Q: What does HSE06 hybrid DFT give for AgMn2InTe4 [I-42m]?
A: The electronic permittivity is 7.11, the refractive index is 2.67, the birefringence is 0.004, the reflectance below the gap is 0.207 and the electronic polarisability is 41.0 Å³ per formula unit.

Q: What does r2SCAN meta-GGA give for orthorhombic perovskite BaTiO₃?
A: The Frohlich binding (hole) is 255 meV and the Frohlich binding (electron) is 176 meV.